We ran PET-OMat-S (machine-learned potential) on Tl2GeTe (space group I-42d) and found that its bulk modulus B is 28 GPa.
When MgLuCu2 intermetallic (space group Cmcm) is calculated with MACE-MPA-0 (machine-learned potential), the bulk modulus B is 62 GPa.
When Au6Cu2Zn intermetallic (space group Fmmm) is calculated with PBEsol, the bulk modulus B is 166 GPa.
When cadmium zinc sulfide (CdZn3S4) (space group P-4m2) is calculated with PBEsol, the bulk modulus B is 74 GPa.
When IrCo6Ag5 intermetallic (space group Cmmm) is calculated with SevenNet-l3i5 (machine-learned potential), the bulk modulus B is 150 GPa.
When LuSb2O4Cl (space group P4/mmm) is calculated with PBEsol, the bulk modulus B is 88 GPa.
We ran SevenNet-0 (machine-learned potential) on Cd2Hg2STe3 (space group P3m1) and found that its bulk modulus B is 34 GPa.
When Pt5Li intermetallic (space group P4/mmm) (on the lattice of Pt5Cu) is calculated with r2SCAN, the bulk modulus B is 132 GPa.
We ran PBEsol on Zn4SSe3 (space group Pmm2) and found that its bulk modulus B is 68 GPa.
When CoNiAl (space group P3m1) is calculated with r2SCAN (remark: doubtful), the bulk modulus B is 157 GPa.
When MnCo2Ni8 intermetallic (space group C2/m) is calculated with MEAM (force field), the bulk modulus B is 190 GPa.
We ran PET-OMAD-S (machine-learned potential) on Zr3GeP (space group Cmcm) and found that its bulk modulus B is 117 GPa.